compound, symmetry, system, functional, remark, result
Sr2VN3, C2/c, electrons, HSE06 + SOC, -, maximum PF/τ at room temperature 6.4 ×10¹⁰ W/(m K² s); maximum PF/τ at 600 K 16 ×10¹⁰ W/(m K² s); maximum PF/τ at 900 K 25 ×10¹⁰ W/(m K² s)
molybdenum sulfoselenide, No. 187, T = 600 K, r2SCAN+rVV10, -, cutoff frequency for 50% of the phonon heat transport in 100 nm grains 105 1/cm; cutoff frequency for 90% of the phonon heat transport in 100 nm grains 166 1/cm
ScNbCo₂Bi₂, No. 31, p-type carriers, r2SCAN + SOC, "The undoped crystal's own electrons and holes change the coefficient by 10 μV/K or more up to 10¹⁹ per cm³ at 900 K, and the second set's often at heavier doping and lower temperature too. Those values hang on the gap, and on giving electrons and holes the same relaxation time. HSE06 gives these bands a gap of 1.01 eV", absolute Seebeck coefficient S(T = 600 K) at doping level N = 1e+18 cm⁻³ 642 μV K⁻¹; absolute Seebeck coefficient S(T = 600 K) at doping level N = 1e+19 cm⁻³ 454 μV K⁻¹; absolute Seebeck coefficient S(T = 600 K) at doping level N = 1e+20 cm⁻³ 262 μV K⁻¹; absolute Seebeck coefficient S(T = 600 K) at doping level N = 1e+21 cm⁻³ 126 μV K⁻¹
NaAlP₂S₆, No. 43, p-type carriers, r2SCAN + SOC, -, absolute Seebeck coefficient S(T = 900 K) at doping level N = 1e+18 cm⁻³ 798 μV K⁻¹; absolute Seebeck coefficient S(T = 900 K) at doping level N = 1e+19 cm⁻³ 599 μV K⁻¹; absolute Seebeck coefficient S(T = 900 K) at doping level N = 1e+20 cm⁻³ 400 μV K⁻¹; absolute Seebeck coefficient S(T = 900 K) at doping level N = 1e+21 cm⁻³ 199 μV K⁻¹
neodymium oxycyanamide, No. 164, -, r2SCAN, -, "constant-volume specific heat (Cv, 298 K) 0.359 J g⁻¹ K⁻¹"
LaCuOSe, P4/nmm, -, r2SCAN, -, "root-mean-square displacement of lanthanum along the c axis at 298 K 0.084 angstrom; root mean square atomic displacement (La, ⊥ c, 298 K) 0.074 angstrom; root-mean-square displacement of copper along the c axis at 298 K 0.134 angstrom; root mean square atomic displacement (Cu, ⊥ c, 298 K) 0.166 angstrom; root-mean-square displacement of oxygen along the c axis at 298 K 0.098 angstrom; root mean square atomic displacement (O, ⊥ c, 298 K) 0.079 angstrom"
GeTeSe, No. 71, -, r2SCAN+rVV10, -, N(E_F) with SOC 0.20 per eV per atom
sodium iron trifluoride, No. 63, -, r2SCAN+U, -, "√⟨u_a²⟩ of F at 298 K 0.108 angstrom; F rms displacement from equilibrium along b, ⟨u_b²⟩^(1/2), at 298 K 0.110 angstrom; root-mean-square displacement of fluorine along the c axis at 298 K 0.117 angstrom"
ordered inverse spinel Mg₂MnO₄, -, -, r2SCAN+U and HSE06, -, high-frequency dielectric constant ε_∞ 4.03; ε_ion 5.24; n 2.01; optical birefringence 0.019; normal-incidence reflectance below the band gap 0.112; electronic dipole polarizability 8.60 Å³ per formula unit
Sr2CaIn2As4, C2/m, electrons, HSE06 + SOC, -, absolute Seebeck coefficient S(T = 600 K) at doping level N = 1e+18 cm⁻³ -510 μV K⁻¹; absolute Seebeck coefficient S(T = 600 K) at doping level N = 1e+19 cm⁻³ -318 μV K⁻¹; absolute Seebeck coefficient S(T = 600 K) at doping level N = 1e+20 cm⁻³ -159 μV K⁻¹; absolute Seebeck coefficient S(T = 600 K) at doping level N = 1e+21 cm⁻³ -46 μV K⁻¹
LaCuO₃, No. 57, T = 600 K, r2SCAN, -, cutoff frequency for 50% of the phonon heat transport in 100 nm grains 72 1/cm; cutoff frequency for 90% of the phonon heat transport in 100 nm grains 255 1/cm
BaLa₂CoS₅, No. 140, T = 300 K, r2SCAN, -, heat-carrier mean free path (median) 18 nm; median group velocity of heat-carrying phonons 2.4 km/s; τ_median of heat-conducting phonons 7.1 ps